CsAcSe2 (P63/mmc) by r2SCAN → formation energy -2.11 eV/atom
Cu<sub>3</sub>AsSe<sub>4</sub> (P-43m), at 1 GPa by LDA → density of states within about 0.2 eV of the Fermi level 0.391 states/eV per atom